Simulation summary

Calculations on H adatom on Al-terminated RuAl(100) with rev-vdW-DF2 yield a net Bader charge on the adsorbate of -0.77 e, a work function change on adsorption (one adsorbate per 1.07 nm²) of 0.43 eV and a highest harmonic wavenumber of the adsorbate of 1695 cm-1.
With rev-vdW-DF2, we obtain for Al(CH3) adsorbed on Rh(211) a net Bader charge on the adsorbate of 1.25 e, a work function change on adsorption (one adsorbate per 1.07 nm²) of -0.06 eV and a highest harmonic wavenumber of the adsorbate of 3019 cm-1.